Compound & Symmetry & Theory & Result \\
\hline
C12H26S2 & P-1 & DFT-HSE06 & computed Eg (direct) 5.85 eV; computed electronic band gap Eg with SOC included 5.66 eV \\
CsRuS2O8 & C2/m & DFT-HSE06 & computed Eg (direct) 2.40 eV \\